First-principles data

## MnFeBr4 (space group R-3m)
r²SCAN results
spin polarization near EF: -99.99 %
largest atomic spin magnetic moment: 4.598 μB

## RbLiGeF6 (space group P312, No. 149)
GGA-PBEsol results
C33: 45.20 GPa
C44: 14.04 GPa
Poisson's ratio (Hill): 0.293
longitudinal wave velocity of the polycrystalline aggregate: 3.723 km s⁻¹
transverse elastic wave velocity in the polycrystal: 2.014 km s⁻¹
ΘD (elastic): 267.9 K

## LaSc2Ga4 (space group Immm), (100) surface, 8.1 Å film
HSE results
vacuum work function: 3.7 eV

## Hf3S3Se2Te (space group R3, No. 146), ultrathin sheet, 2-layer stack
HLE16 results
remark: doubtful
electron affinity (EA): 6.0 eV

## CaB2NbO6 (space group R-3, No. 148), neutral vacancy on the Nb sublattice (VNb), 40-atom cell, μi = μi(pure element)
SevenNet-l3i5 (machine-learned potential) results
formation enthalpy: 5.5 eV

## HfW2TiO8(001) (space group Immm, No. 71), d_slab = 10.3 Å
PET-OMat-S (machine-learned potential) results
surface energy per unit area: 1.0 J/m2

## chalcopyrite cadmium germanium phosphide, substitutional Ta on the Ge site (TaGe), site fraction 1/8
r2SCAN+D3(BJ)-ATM results
total spin moment per cell: 1 μB
largest atomic spin magnetic moment: 0.451 μB

## IrPtSi (space group P4/nmm, No. 129)
GGA-PBEsol results
electronic density of states near the Fermi level (within about 0.4 eV): 0.507 states/eV per atom

## BaIrPtGa2 (space group P4/nmm, No. 129)
GGA-PBEsol results
E_form: -0.6 eV atom⁻¹

## Sc4HfRu (space group P4/mmm, No. 123), substitutional W on the Sc site (WSc) (13-fold site), site fraction 1/16
GGA-PBEsol results
energy of substitution: 1.6 eV

## Y3Sc2AlN6(010) (space group C2/m, No. 12), d_slab = 9.8 Å
GGA-PBEsol results
electron affinity (EA): 2.2 eV

## Ti4WCo3 (space group P4/mmm), (110) surface, 6.4 Å film
r²SCAN results
electronic density of states near the Fermi level (within about 0.2 eV): 0.953 states/eV per atom